{"formula": "P42/mmc PtS(101) on P21/c TaON(100)", "xc": "r2SCAN+rVV10 with HSE06 band edges", "valence band lineup (PtS measured from TaON) [eV]": 2.18, "conduction band lineup (PtS measured from TaON) [eV]": 0.670}
{"formula": "film of hexagonal Li3P (10-11) on hexagonal ZnO (10-10)", "xc": "r2SCAN+rVV10 with HSE06 band edges", "valence band lineup (Li3P measured from ZnO) [eV]": 2.08, "conduction band lineup (Li3P measured from ZnO) [eV]": 0.842}
{"formula": "film of tetragonal CaO2 (001) on tetragonal BaSe3 (001)", "xc": "r2SCAN+rVV10 with HSE06 band edges", "valence band lineup (CaO2 measured from BaSe3) [eV]": 0.116, "conduction band lineup (CaO2 measured from BaSe3) [eV]": 3.37}
{"formula": "film of orthorhombic GeSe (100) on monoclinic In6S7 (001)", "xc": "r2SCAN+rVV10 with HSE06 band edges", "valence band lineup (GeSe measured from In6S7) [eV]": 0.692, "conduction band lineup (GeSe measured from In6S7) [eV]": 1.32}
{"formula": "I-42d MgGeAs2(001) on P-4m2 InGaAs2(001) [zincblende (100)]", "xc": "r2SCAN+rVV10 with HSE06 band edges", "valence band lineup (MgGeAs2 measured from InGaAs2) [eV]": -0.182, "conduction band lineup (MgGeAs2 measured from InGaAs2) [eV]": 0.772}
{"formula": "Pbam Ca2SnO4(010) on R3m MoS2(0001)", "xc": "r2SCAN+rVV10 with HSE06 band edges", "valence band lineup (Ca2SnO4 measured from MoS2) [eV]": -0.848, "conduction band lineup (Ca2SnO4 measured from MoS2) [eV]": 2.22}
{"formula": "film of cubic HfPdSn (110) on monoclinic SrNb2O6 (010), fit 2", "xc": "r2SCAN+rVV10 with HSE06 band edges", "valence band lineup (HfPdSn measured from SrNb2O6) [eV]": 3.94, "conduction band lineup (HfPdSn measured from SrNb2O6) [eV]": 0.00802}
{"formula": "film of rhombohedral CsICl2 (01-12) on cubic ZnS (110)", "xc": "r2SCAN+rVV10 with HSE06 band edges", "valence band lineup (CsICl2 measured from ZnS) [eV]": -0.577, "conduction band lineup (CsICl2 measured from ZnS) [eV]": -0.775}
{"formula": "film of tetragonal ZrO2 (100) on rhombohedral Cs2O (0001), fit 2", "xc": "r2SCAN+rVV10 with HSE06 band edges", "valence band lineup (ZrO2 measured from Cs2O) [eV]": -0.681, "conduction band lineup (ZrO2 measured from Cs2O) [eV]": 2.74}
{"formula": "film of pyrochlore Ca2Ta2O7 (100) on tetragonal WO3 (001)", "xc": "r2SCAN+rVV10 with HSE06 band edges", "valence band lineup (Ca2Ta2O7 measured from WO3) [eV]": 1.21, "conduction band lineup (Ca2Ta2O7 measured from WO3) [eV]": 3.26}
{"formula": "film of cubic NaCl (100) on cubic Cu3TaSe4 (110), fit 3", "xc": "r2SCAN+rVV10 with HSE06 band edges", "valence band lineup (NaCl measured from Cu3TaSe4) [eV]": -3.55, "conduction band lineup (NaCl measured from Cu3TaSe4) [eV]": 0.741}
{"formula": "film of tetragonal AlInP2 (112) [zincblende (110)] on orthorhombic perovskite NaMgF3 (010)", "xc": "r2SCAN+rVV10 with HSE06 band edges", "valence band lineup (AlInP2 measured from NaMgF3) [eV]": 5.45, "conduction band lineup (AlInP2 measured from NaMgF3) [eV]": -1.98}
{"formula": "film of hexagonal LiO (10-12) on rhombohedral RbIO3 (11-20)", "xc": "r2SCAN+rVV10 with HSE06 band edges", "valence band lineup (LiO measured from RbIO3) [eV]": 1.39, "conduction band lineup (LiO measured from RbIO3) [eV]": 2.16}
{"formula": "Pnma SrIn2O4(100) on P63/mmc MoSe2(0001)", "xc": "r2SCAN+rVV10 with HSE06 band edges", "valence band lineup (SrIn2O4 measured from MoSe2) [eV]": -1.41, "conduction band lineup (SrIn2O4 measured from MoSe2) [eV]": 0.678}
{"formula": "Fm-3m NiO(100) on P21/c SrBiO3(010)", "xc": "r2SCAN+rVV10 with HSE06 band edges", "valence band lineup (NiO measured from SrBiO3) [eV]": -0.929, "conduction band lineup (NiO measured from SrBiO3) [eV]": 2.61}
{"formula": "film of perovskite NdScO3 (101) on cubic GaAs (100), fit 2", "xc": "r2SCAN+rVV10 with HSE06 band edges", "remark": "4f levels left out", "valence band lineup (NdScO3 measured from GaAs) [eV]": -3.16, "conduction band lineup (NdScO3 measured from GaAs) [eV]": 1.65}
{"formula": "film of cubic Na2S (110) on tetragonal SnO2 (100)", "xc": "r2SCAN+rVV10 with HSE06 band edges", "valence band lineup (Na2S measured from SnO2) [eV]": 0.765, "conduction band lineup (Na2S measured from SnO2) [eV]": 1.50}
{"formula": "P41212 SiO2(101) on R-3m KLaS2(0001)", "xc": "r2SCAN+rVV10 with HSE06 band edges", "valence band lineup (SiO2 measured from KLaS2) [eV]": -4.45, "conduction band lineup (SiO2 measured from KLaS2) [eV]": -0.341}
{"formula": "film of hexagonal MoS2 (0001) on trigonal Si3N4 (10-10)", "xc": "r2SCAN+rVV10 with HSE06 band edges", "valence band lineup (MoS2 measured from Si3N4) [eV]": -0.0125, "conduction band lineup (MoS2 measured from Si3N4) [eV]": -4.71}
{"formula": "film of X1-La2SiO5 (010) on cubic BAs (110)", "xc": "r2SCAN+rVV10 with HSE06 band edges", "valence band lineup (La2SiO5 measured from BAs) [eV]": -2.84, "conduction band lineup (La2SiO5 measured from BAs) [eV]": 1.65}
{"formula": "film of tetragonal ZnSiAs2 (100) on tetragonal ZnP2 (001)", "xc": "r2SCAN+rVV10 with HSE06 band edges", "valence band lineup (ZnSiAs2 measured from ZnP2) [eV]": 0.696, "conduction band lineup (ZnSiAs2 measured from ZnP2) [eV]": 0.265}
{"formula": "film of hexagonal BeO (10-10) on tetragonal BaTe3 (100)", "xc": "r2SCAN+rVV10 with HSE06 band edges", "valence band lineup (BeO measured from BaTe3) [eV]": -2.83, "conduction band lineup (BeO measured from BaTe3) [eV]": 5.38}
{"formula": "film of cubic BeSe (110) on tetragonal GeO2 (110), fit 2", "xc": "r2SCAN+rVV10 with HSE06 band edges", "valence band lineup (BeSe measured from GeO2) [eV]": 3.01, "conduction band lineup (BeSe measured from GeO2) [eV]": 2.59}
{"formula": "film of orthorhombic BaTiO3 (010) on cubic ZrOS (110)", "xc": "r2SCAN+rVV10 with HSE06 band edges", "valence band lineup (BaTiO3 measured from ZrOS) [eV]": -1.94, "conduction band lineup (BaTiO3 measured from ZrOS) [eV]": -1.90}